Simulation summary

* Ag2ScF5 in Immm: r²SCAN mass density 5.116 g/cc, average nearest-neighbor distance ⟨d_NN⟩ 2.119 Å, unit-cell edge length a 4.022 Å, unit cell dimension b 5.645 Å, lattice constant c 10.17 Å, mean Sc-site bond distance (CN = 6) 2.008 Å
* Rb2In4IClBr4 in Cmmm: r²SCAN mass density 3.953 g/cc, average nearest-neighbor distance ⟨d_NN⟩ 3.280 Å, unit-cell edge length a 6.804 Å, unit cell dimension b 20.19 Å, lattice constant c 6.804 Å, mean nearest-neighbour (NN) distance of chlorine for a coordination number of 6 3.366 Å